Ru(EtCp)2 adsorbed on θ-TaN(0001), with a full layer of NH in the places of the next N, molecular adsorbate, areal density 1.12 nm⁻² by r2SCAN+rVV10 (remark: an idealized termination) → q_ads (Bader, net) -0.01 e, adsorption-induced work function change 0.02 eV